Simulation summary

[PBEsol on rescaled r2SCAN geometries] TiSi (Pnma), free-standing 1.3 nm thick (100) film, 16 atomic layers, both faces Ti-terminated and cut 0.86 Å above the next Si layer, 300 K, current along [010] (remark: not checked against measurements; very sensitive to the Fermi level): ballistic conductance per width = 2.75 G₀/nm, ballistic conductance per cross-sectional area = 0.165 ×10¹⁵ S/m², ratio to the bulk's ballistic conductance per area = 0.627, ratio to the bulk's conductivity (at the same constant relaxation time) = 0.308
[RPBE on rescaled PBEsol geometries] Co (Fm-3m, cubic), free-standing 0.4 nm thick (111) film, conduction along [10-1] at 300 K, 2 atomic planes thick (remark: not checked against measurements): ballistic conductance per width = 6.42 G₀/nm, ballistic conductance per cross-sectional area = 1.21 ×10¹⁵ S/m², ratio to the bulk's ballistic conductance per area = 0.761, ratio to the bulk's conductivity (at the same constant relaxation time) = 0.850, share of the ballistic conductance in the majority spin channel = 46 %
[r²SCAN] TiSi2 (Fddd, orthorhombic), free-standing 1.49 nm thick (001) film, [100] transport at 300 K, thickness of 7 atomic layers, lattice parameters ordered a < b < c (remark: not checked against measurements): ballistic conductance per width = 8.89 G₀/nm, ballistic conductance per cross-sectional area = 0.462 ×10¹⁵ S/m², ratio to the bulk's ballistic conductance per area = 0.690, ratio to the bulk's conductivity (at the same constant relaxation time) = 0.483
[RPBE on rescaled r2SCAN geometries] NiAl (Pm-3m, cubic), free-standing 1.21 nm thick (110) film, thickness: 6 atomic layers, top-side adsorbate: ordered N at 8.6 atoms/nm², temperature: 300 K, transport direction: [001] (remark: not checked against measurements): ballistic conductance per width (Fermi level shifted by -0.2 eV) = 11.9 G₀/nm, ballistic conductance per width (Fermi level shifted by -0.1 eV) = 12.3 G₀/nm, ballistic conductance per width (Fermi level shifted by +0.1 eV) = 11.7 G₀/nm, ballistic conductance per width (Fermi level shifted by +0.2 eV) = 11.2 G₀/nm
[RPBE on rescaled r2SCAN geometries] MoP (P-6m2, hexagonal), free-standing 1.11 nm thick (0001) film, 7 atomic layers, Mo-terminated on both sides, ordered H adlayer of 5.5 atoms/nm² on the top surface, T = 300 K, transport along [11-20] (remark: not checked against measurements): ballistic conductance per width = 8.27 G₀/nm, ballistic conductance per cross-sectional area = 0.572 ×10¹⁵ S/m², ratio to the bulk's ballistic conductance per area = 0.946, ratio to the bulk's conductivity (at the same constant relaxation time) = 0.437, ratio to the clean film's ballistic conductance (along the same crystal direction) = 0.895
[PBEsol on rescaled r2SCAN geometries] Mo (Im-3m, cubic), free-standing 0.91 nm thick (111) film, conduction along [10-1] at 300 K, 10 atomic planes thick (remark: not checked against measurements): ballistic conductance per width = 6.85 G₀/nm, ballistic conductance per cross-sectional area = 0.587 ×10¹⁵ S/m², ratio to the bulk's ballistic conductance per area = 0.476, ratio to the bulk's conductivity (at the same constant relaxation time) = 0.183
[PBEsol + non-self-consistent spin-orbit coupling on rescaled r2SCAN geometries] Ir (Fm-3m), free-standing 0.68 nm thick (110) film, 5 atomic layers, with 9.5 H atoms/nm² adsorbed in an ordered layer on the top face, 300 K, current along [1-10] (remark: not checked against measurements; functionals differ widely on its moments): ballistic conductance per width = 13.5 G₀/nm, ballistic conductance per cross-sectional area = 1.54 ×10¹⁵ S/m², ratio to the bulk's ballistic conductance per area = 0.795, ratio to the bulk's conductivity (at the same constant relaxation time) = 0.450, ratio to the clean film's ballistic conductance (along the same crystal direction) = 1.14
[r²SCAN] MoSi2 (I4/mmm, tetragonal), free-standing 0.78 nm thick (001) film, atomic layers: 6, termination: Si on Mo (both surfaces), as-cut outer layer spacing: 1.29 Å, adsorbate: F (ordered, top surface), coverage: 9.7 atoms/nm², temperature: 300 K, current direction: [110] (remark: not checked against measurements): ballistic conductance per width (Fermi level shifted by -0.2 eV) = 4.60 G₀/nm, ballistic conductance per width (Fermi level shifted by -0.1 eV) = 4.53 G₀/nm, ballistic conductance per width (Fermi level shifted by +0.1 eV) = 6.02 G₀/nm, ballistic conductance per width (Fermi level shifted by +0.2 eV) = 6.58 G₀/nm
[PBEsol on rescaled r2SCAN geometries] NiSi (Pnma, orthorhombic), free-standing 1.17 nm thick (010) film, thickness: 7 atomic layers, top-side adsorbate: ordered H at 3.5 atoms/nm², temperature: 300 K, transport direction: [100] (remark: not checked against measurements): ballistic conductance per width (Fermi level shifted by -0.2 eV) = 6.90 G₀/nm, ballistic conductance per width (Fermi level shifted by -0.1 eV) = 7.49 G₀/nm, ballistic conductance per width (Fermi level shifted by +0.1 eV) = 8.14 G₀/nm, ballistic conductance per width (Fermi level shifted by +0.2 eV) = 8.01 G₀/nm
[PBEsol on rescaled r2SCAN geometries] TaP (I41md), free-standing 0.5 nm thick (100) film, 3 atomic layers, 300 K, current along [001] (remark: not checked against measurements): ballistic conductance per width (Fermi level shifted by -0.2 eV) = 1.71 G₀/nm, ballistic conductance per width (Fermi level shifted by -0.1 eV) = 1.55 G₀/nm, ballistic conductance per width (Fermi level shifted by +0.1 eV) = 1.57 G₀/nm, ballistic conductance per width (Fermi level shifted by +0.2 eV) = 1.52 G₀/nm
[RPBE on rescaled r2SCAN geometries] Rh (Fm-3m), free-standing 3.04 nm thick (100) film, 16 atomic layers, 300 K, current along [011] (remark: not checked against measurements): ballistic conductance per width (Fermi level shifted by -0.2 eV) = 67.8 G₀/nm, ballistic conductance per width (Fermi level shifted by -0.1 eV) = 68.6 G₀/nm, ballistic conductance per width (Fermi level shifted by +0.1 eV) = 70.4 G₀/nm, ballistic conductance per width (Fermi level shifted by +0.2 eV) = 70.8 G₀/nm
[RPBE on rescaled r2SCAN geometries] Cu (Fm-3m, cubic), free-standing 3.03 nm thick (110) film, conduction along [001] at 300 K, 24 atomic planes thick (remark: not checked against measurements): ballistic conductance per width (Fermi level shifted by -0.2 eV) = 32.3 G₀/nm, ballistic conductance per width (Fermi level shifted by -0.1 eV) = 34.0 G₀/nm, ballistic conductance per width (Fermi level shifted by +0.1 eV) = 36.0 G₀/nm, ballistic conductance per width (Fermi level shifted by +0.2 eV) = 37.2 G₀/nm
[RPBE on rescaled r2SCAN geometries] RhAl (Pm-3m, cubic), free-standing 0.21 nm thick (110) film, 1 atom thick, at 300 K, current in the [001] direction (remark: not checked against measurements): ballistic conductance per width (Fermi level shifted by -0.2 eV) = 3.97 G₀/nm, ballistic conductance per width (Fermi level shifted by -0.1 eV) = 3.91 G₀/nm, ballistic conductance per width (Fermi level shifted by +0.1 eV) = 3.47 G₀/nm, ballistic conductance per width (Fermi level shifted by +0.2 eV) = 2.82 G₀/nm
[PBEsol on rescaled r2SCAN geometries] Ag (Fm-3m, cubic), free-standing 3.08 nm thick (111) film, conduction along [1-21] at 300 K, 13 atomic planes thick (remark: not checked against measurements): ballistic conductance per width (Fermi level shifted by -0.2 eV) = 32.6 G₀/nm, ballistic conductance per width (Fermi level shifted by -0.1 eV) = 33.2 G₀/nm, ballistic conductance per width (Fermi level shifted by +0.1 eV) = 33.8 G₀/nm, ballistic conductance per width (Fermi level shifted by +0.2 eV) = 34.0 G₀/nm
[PBEsol on rescaled r2SCAN geometries] Ru (P63/mmc, hexagonal), free-standing 2.99 nm thick (0001) film, conduction along [1-100] at 300 K, 14 atomic planes thick (remark: not checked against measurements): ballistic conductance per width = 56.7 G₀/nm, ballistic conductance per cross-sectional area = 1.48 ×10¹⁵ S/m², ratio to the bulk's ballistic conductance per area = 1.04, ratio to the bulk's conductivity (at the same constant relaxation time) = 0.924
[PBEsol + non-self-consistent spin-orbit coupling on rescaled r2SCAN geometries] RuAl (Pm-3m, cubic), free-standing 1.48 nm thick (110) film, conduction along [1-10] at 300 K, 7 atomic planes thick (remark: not checked against measurements; functionals differ widely on its moments): ballistic conductance per width = 15.6 G₀/nm, ballistic conductance per cross-sectional area = 0.821 ×10¹⁵ S/m², ratio to the bulk's ballistic conductance per area = 0.615, ratio to the bulk's conductivity (at the same constant relaxation time) = 0.501
[PBEsol + non-self-consistent spin-orbit coupling on rescaled r2SCAN geometries] Ta (Im-3m), free-standing 0.7 nm thick (110) film, 3 atomic layers, 300 K, current along [1-1-1] (remark: not checked against measurements): ballistic conductance per width = 12.6 G₀/nm, ballistic conductance per cross-sectional area = 1.40 ×10¹⁵ S/m², ratio to the bulk's ballistic conductance per area = 0.773, ratio to the bulk's conductivity (at the same constant relaxation time) = 0.657
[PBEsol on rescaled r2SCAN geometries] W (Im-3m, cubic), free-standing 2.24 nm thick (110) film, conduction along [1-1-1] at 300 K, 10 atomic planes thick (remark: not checked against measurements): ballistic conductance per width (Fermi level shifted by -0.2 eV) = 28.2 G₀/nm, ballistic conductance per width (Fermi level shifted by -0.1 eV) = 28.7 G₀/nm, ballistic conductance per width (Fermi level shifted by +0.1 eV) = 33.3 G₀/nm, ballistic conductance per width (Fermi level shifted by +0.2 eV) = 35.6 G₀/nm
[PBEsol on rescaled r2SCAN geometries] TiAl (P4/mmm, tetragonal), free-standing 0.42 nm thick (110) film, indices of the four-atom cell, 3 atomic layers, both faces Al-terminated, 300 K, current along [1-10] (remark: not checked against measurements): ballistic conductance per width = 4.61 G₀/nm, ballistic conductance per cross-sectional area = 0.852 ×10¹⁵ S/m², ratio to the bulk's ballistic conductance per area = 0.960, ratio to the bulk's conductivity (at the same constant relaxation time) = 1.21
[PBEsol on rescaled r2SCAN geometries] NiSi2 (Fm-3m, cubic), free-standing 1.86 nm thick (111) film, slab of 18 atomic planes cleaved to leave Si 0.78 Å above the underlying Ni plane on each face, conduction along [1-21] at 300 K (remark: not checked against measurements): ballistic conductance per width (Fermi level shifted by -0.2 eV) = 10.7 G₀/nm, ballistic conductance per width (Fermi level shifted by -0.1 eV) = 12.0 G₀/nm, ballistic conductance per width (Fermi level shifted by +0.1 eV) = 13.0 G₀/nm, ballistic conductance per width (Fermi level shifted by +0.2 eV) = 13.6 G₀/nm
[RPBE on rescaled r2SCAN geometries] CoSi (P213, cubic), free-standing 0.88 nm thick (100) film, 16-atomic-layer slab, Co/Si termination on both sides, each cleaved 0.87 Å above the next Co/Si layer, in-plane current along the more conductive <100> direction at 300 K (remark: not checked against measurements; functionals differ widely on its moments): ballistic conductance per width (Fermi level shifted by -0.2 eV) = 4.28 G₀/nm, ballistic conductance per width (Fermi level shifted by -0.1 eV) = 3.92 G₀/nm, ballistic conductance per width (Fermi level shifted by +0.1 eV) = 4.67 G₀/nm, ballistic conductance per width (Fermi level shifted by +0.2 eV) = 4.00 G₀/nm
[PBEsol on rescaled r2SCAN geometries] CoSi2 (Fm-3m, cubic), free-standing 1.84 nm thick (111) film, atomic layers: 18, termination: Si on Co (both surfaces), as-cut outer layer spacing: 0.77 Å, adsorbate: F (ordered, top surface), coverage: 8.2 atoms/nm², temperature: 300 K, current direction: [10-1] (remark: not checked against measurements; partly reconstructed from the ideal cut): ballistic conductance per width = 17.1 G₀/nm, ballistic conductance per cross-sectional area = 0.720 ×10¹⁵ S/m², ratio to the bulk's ballistic conductance per area = 0.896, ratio to the bulk's conductivity (at the same constant relaxation time) = 0.759, ratio to the clean film's ballistic conductance (along the same crystal direction) = 0.887
[PBEsol on rescaled r2SCAN geometries] IrAl (Pm-3m, cubic), free-standing 1.06 nm thick (110) film, thickness: 5 atomic layers, top-side adsorbate: ordered O at 7.9 atoms/nm², temperature: 300 K, transport direction: [001] (remark: not checked against measurements): ballistic conductance per width = 10.2 G₀/nm, ballistic conductance per cross-sectional area = 0.747 ×10¹⁵ S/m², ratio to the bulk's ballistic conductance per area = 2.18, ratio to the bulk's conductivity (at the same constant relaxation time) = 2.22, ratio to the clean film's ballistic conductance (along the same crystal direction) = 0.932
[r²SCAN] Al3Sc (Pm-3m, cubic), free-standing 4.01 nm thick (111) film, conduction along [1-21] at 300 K, 17 atomic planes thick (remark: not checked against measurements): ballistic conductance per width = 21.1 G₀/nm, ballistic conductance per cross-sectional area = 0.407 ×10¹⁵ S/m², ratio to the bulk's ballistic conductance per area = 0.723, ratio to the bulk's conductivity (at the same constant relaxation time) = 0.505
[r²SCAN] TaN (P-6m2, hexagonal), free-standing 0.73 nm thick (11-20) film, conduction along [1-100] at 300 K, 5 atomic planes thick (remark: not checked against measurements; magnetic here, unlike the bulk, perhaps spuriously; functionals differ widely on its moments; very sensitive to the Fermi level): ballistic conductance per width = 1.21 G₀/nm, ballistic conductance per cross-sectional area = 0.128 ×10¹⁵ S/m², ratio to the bulk's ballistic conductance per area = 3.57, ratio to the bulk's conductivity (at the same constant relaxation time) = 1.12, share of the ballistic conductance in the better-conducting spin channel = 51 %
[PBEsol + non-self-consistent spin-orbit coupling on rescaled r2SCAN geometries] WSi2 (I4/mmm), free-standing 1.78 nm thick (101) film, 18 atomic layers, both faces Si-terminated and cut 0.99 Å above the next W layer, 300 K, current along [1-1-1] (remark: not checked against measurements): ballistic conductance per width (Fermi level shifted by -0.2 eV) = 8.42 G₀/nm, ballistic conductance per width (Fermi level shifted by -0.1 eV) = 8.05 G₀/nm, ballistic conductance per width (Fermi level shifted by +0.1 eV) = 6.31 G₀/nm, ballistic conductance per width (Fermi level shifted by +0.2 eV) = 4.97 G₀/nm
[RPBE on rescaled PBEsol geometries] CoAl (Pm-3m, cubic), free-standing 0.71 nm thick (100) film, 5-atomic-layer slab, Al termination on both surfaces, 300 K, current ∥ [010] (remark: not checked against measurements): ballistic conductance per width = 7.46 G₀/nm, ballistic conductance per cross-sectional area = 0.805 ×10¹⁵ S/m², ratio to the bulk's ballistic conductance per area = 1.72, ratio to the bulk's conductivity (at the same constant relaxation time) = 2.01, share of the ballistic conductance in the majority spin channel = 81 %
[r²SCAN] Pd2Si (P-62m), free-standing 0.19 nm thick (0001) film, 1 atomic layer, both faces Pd/Si-terminated and cut 1.75 Å above the next Pd/Si layer, 300 K, current along [1-100] (remark: not checked against measurements): ballistic conductance per width = 2.95 G₀/nm, ballistic conductance per cross-sectional area = 1.18 ×10¹⁵ S/m², ratio to the bulk's ballistic conductance per area = 3.35, ratio to the bulk's conductivity (at the same constant relaxation time) = 3.75
[RPBE on rescaled r2SCAN geometries] Al3Ti (I4/mmm, tetragonal), free-standing 0.46 nm thick (112) film, D022 structure, 2 atomic layers, 300 K, current along [11-1] (remark: not checked against measurements; functionals differ widely on its moments): ballistic conductance per width (Fermi level shifted by -0.2 eV) = 3.02 G₀/nm, ballistic conductance per width (Fermi level shifted by -0.1 eV) = 2.37 G₀/nm, ballistic conductance per width (Fermi level shifted by +0.1 eV) = 2.82 G₀/nm, ballistic conductance per width (Fermi level shifted by +0.2 eV) = 3.14 G₀/nm
[RPBE on rescaled r2SCAN geometries] Au (Fm-3m), free-standing 3.06 nm thick (110) film, 21 atomic layers, 300 K, current along [1-10] (remark: not checked against measurements): ballistic conductance per width (Fermi level shifted by -0.2 eV) = 33.6 G₀/nm, ballistic conductance per width (Fermi level shifted by -0.1 eV) = 34.5 G₀/nm, ballistic conductance per width (Fermi level shifted by +0.1 eV) = 35.2 G₀/nm, ballistic conductance per width (Fermi level shifted by +0.2 eV) = 35.8 G₀/nm
[r²SCAN] WC (P-6m2, hexagonal), free-standing 1.85 nm thick (0001) film, 13-atomic-layer slab, W termination on both surfaces, 300 K, current ∥ [1-100] (remark: not checked against measurements): ballistic conductance per width (Fermi level shifted by -0.2 eV) = 9.38 G₀/nm, ballistic conductance per width (Fermi level shifted by -0.1 eV) = 8.39 G₀/nm, ballistic conductance per width (Fermi level shifted by +0.1 eV) = 7.25 G₀/nm, ballistic conductance per width (Fermi level shifted by +0.2 eV) = 6.58 G₀/nm